Q: What does transition-state theory on optB88-vdW//r2SCAN+rVV10 (no better than guessing on published processes) give for the initial uptake of SiH2I2 with no inhibitor on pristine W(110) compared with an amorphous Si3N4 surface carrying 4.3 NH2 and 4.3 NH groups per nm² (partial pressure of the precursor: 10 Pa) (remark: r2SCAN+rVV10 missed its lab check on sticking probabilities; first steps on ideal surfaces, not a film's selectivity; one patch of a glass that a learned potential made; the slab has a lower form; this approach missed its lab check on selectivity; uptake on W(110) may be too high)?
A: The log10[uptake rate on W(110) / uptake rate on Si3N4] at 250 °C is 1.0, the log10[uptake rate on W(110) / uptake rate on Si3N4] at 400 °C is 2.1 and the log10[uptake rate on W(110) / uptake rate on Si3N4] at 550 °C is 2.7.